Computed values

formula; space group; theory; remark; ΔE_mix vs. Immm Pb₂CdS₃ and Immm Pb₂CdSe₃ [meV/atom]
Pb₄Cd₂Se₃S₃; C2; DFT (LDA); doubtful: it includes the strain energy of another functional's geometry; 6.336
Pb₂CdSeS₂; C2/c; DFT (r2SCAN); doubtful: the cell and its end members may not have kept one structure; 2.982